The recoil ejection of F from the surface of monoclinic HfO₂(001) fluorinated with 7.6 bridging F per nm², then with O replaced by 2 F at a density of 5.7 per nm² (kick along the outward normal to the F atom, which has 3 F-Hf bonds to the surface and lies 2.37 Å below the highest atom, 1.06 nm² cell at 0 K) was studied in r2SCAN meta-GGA, where its mean length of its F-Hf bonds to the surface (before the kick) equals 2.24 Å, its Bader charge of the kicked F (before the kick) equals -0.78 e and its mean Bader charge of the Hf bonded to it (before the kick) equals 2.72 e.